| compound | space group | functional | elastic stiffness C11 [GPa] | elastic stiffness C12 [GPa] | elastic stiffness C13 [GPa] | elastic stiffness C33 [GPa] | elastic stiffness C44 [GPa] |
|---|---|---|---|---|---|---|---|
| Ti₁₀Si₃As₃ | No. 189 | r2SCAN meta-GGA | 258 | 132 | 52.8 | 292 | 64.9 |